Computed values

When the Mg-Ni-In compound Mg2NiIn8 (P4/mmm, #123) is calculated with DFT (r2SCAN), the G is 12.7 GPa, the Young's modulus (Y) is 35.3 GPa, the Poisson ratio (ν) is 0.39, the density is 6.79 g/cm3, the K is 52.0 GPa and the elastic anisotropy index Aᵁ is 1.0.
We ran r²SCAN+U on Cr4WF12 (I4/mmm) and found that its G is 24.5 GPa, its Young's modulus (Y) is 64.9 GPa, its Poisson ratio (ν) is 0.33, its density is 4.04 g/cm3, its K is 61.1 GPa and its elastic anisotropy index Aᵁ is 7.1.
When the strontium platinum zinc silicide SrPtZnSi2 (I-4m2, #119) is calculated with DFT (r2SCAN), the G is 55.6 GPa, the Young's modulus (Y) is 141 GPa, the Poisson ratio (ν) is 0.27, the density is 7.33 g/cm3, the K is 101 GPa and the elastic anisotropy index Aᵁ is 0.25.
When the yttrium scandium sulfide Y3ScS6 (P21/m, #11) is calculated with DFT (r2SCAN), the G is 39.6 GPa, the Young's modulus (Y) is 102 GPa, the Poisson ratio (ν) is 0.29, the density is 3.77 g/cm3, the K is 80.0 GPa and the elastic anisotropy index Aᵁ is 0.20.
When Sr2As6O11 (P1) is calculated with DFT (r2SCAN), the G is 19.7 GPa, the Young's modulus (Y) is 49.8 GPa, the Poisson ratio (ν) is 0.26, the density is 4.42 g/cm3, the K is 30.3 GPa and the elastic anisotropy index Aᵁ is 1.5.
When the Ca-Ag-In compound Ca6Ag2In (Immm, #71) is calculated with DFT (r2SCAN), the G is 15.8 GPa, the Young's modulus (Y) is 39.9 GPa, the Poisson ratio (ν) is 0.26, the density is 3.35 g/cm3, the K is 27.9 GPa and the elastic anisotropy index Aᵁ is 0.21.
We ran DFT (r2SCAN) on the barium lutetium iridium oxide Ba2LuIrO6 (Fm-3m, #225) and found that its G is 85.3 GPa, its Young's modulus (Y) is 217 GPa, its Poisson ratio (ν) is 0.27, its density is 8.62 g/cm3, its K is 158 GPa and its elastic anisotropy index Aᵁ is 0.26.
When the Ag-Sn compound Ag5Sn (C2, #5) is calculated with DFT (r2SCAN), the G is 20.6 GPa, the Young's modulus (Y) is 57.6 GPa, the Poisson ratio (ν) is 0.40, the density is 9.98 g/cm3, the K is 93.9 GPa and the elastic anisotropy index Aᵁ is 0.96.
We ran DFT (r2SCAN) on the Ta-Nb-Mo compound TaNb2Mo2 (Cmcm, #63) and found that its G is 60.0 GPa, its Young's modulus (Y) is 165 GPa, its Poisson ratio (ν) is 0.37, its density is 11 g/cm3, its K is 216 GPa and its elastic anisotropy index Aᵁ is 1.3.
When Ti4Pd15Au (P4/mmm) is calculated with DFT (r2SCAN), the G is 81.6 GPa, the Young's modulus (Y) is 214 GPa, the Poisson ratio (ν) is 0.31, the density is 11 g/cm3, the K is 189 GPa and the elastic anisotropy index Aᵁ is 0.47.
We ran r²SCAN+U on the yttrium cobalt oxide YCo3O6 (C2/m, #12) and found that its G is 97.0 GPa, its Young's modulus (Y) is 245 GPa, its Poisson ratio (ν) is 0.26, its density is 5.57 g/cm3, its K is 169 GPa and its elastic anisotropy index Aᵁ is 0.78.
We ran DFT (r2SCAN) on YRhIr (Imma) and found that its G is 79.3 GPa, its Young's modulus (Y) is 209 GPa, its Poisson ratio (ν) is 0.32, its density is 12 g/cm3, its K is 190 GPa and its elastic anisotropy index Aᵁ is 0.26.
We ran DFT (r2SCAN) on the scandium platinum arsenide ScPtAs (F-43m, #216) and found that its G is 50.6 GPa, its Young's modulus (Y) is 134 GPa, its Poisson ratio (ν) is 0.33, its density is 9.08 g/cm3, its K is 130 GPa and its elastic anisotropy index Aᵁ is 0.41.
We ran DFT (r2SCAN) on Ba2HfOS3 (Immm) and found that its G is 38.8 GPa, its Young's modulus (Y) is 99.1 GPa, its Poisson ratio (ν) is 0.28, its density is 5.53 g/cm3, its K is 72.8 GPa and its elastic anisotropy index Aᵁ is 1.4.
We ran DFT (r2SCAN) on the nickel zinc phosphide Ni5ZnP (P4/mmm, #123) and found that its G is 84.3 GPa, its Young's modulus (Y) is 222 GPa, its Poisson ratio (ν) is 0.31, its density is 8.23 g/cm3, its K is 200 GPa and its elastic anisotropy index Aᵁ is 0.42.
We ran DFT (r2SCAN) on the barium niobium oxide BaNb5O8 (P4/m, #83) and found that its G is 92.4 GPa, its Young's modulus (Y) is 238 GPa, its Poisson ratio (ν) is 0.29, its density is 6.71 g/cm3, its K is 184 GPa and its elastic anisotropy index Aᵁ is 0.89.